Simulation summary

| Compound | Symmetry | System | Theory | Calculated band gap [eV] | experiment |
|---|---|---|---|---|---|
| cubic caesium niobate | - | - | PBEsol | 1.33 | - |
| 4H-carborundum | - | +1.2% biaxial strain in the (0001) plane | WC | 2.14 | unstrained SiC (4H, P63mc): band gap = 3.26 eV (below 5 K) |
| AlNbRu6 | P4/mmm, #123 | +3.6% biaxial strain in the (001) plane, other dimensions held | PBEsol | 0.00 | - |
| ZrNiSi2 | Pmn2_1, #31 | +3% uniaxial strain along [001] | LDA | 0.00 | - |